1. LiErTe2 [I41/amd]: HSE (remark: 4f levels left out) calculated bandgap energy 1.53 eV